First-principles data

Formula	Symmetry	Functional	Remark	Result
Rb3NdBi2Se6	C2/m	r2SCAN+rVV10	4f levels left out	computed bandgap energy 2.27 eV
PdPt5	Cmmm	DFT-r2SCAN	-	elastic modulus c44 101 GPa; elastic modulus c55 97.1 GPa; elastic modulus c66 2.3 GPa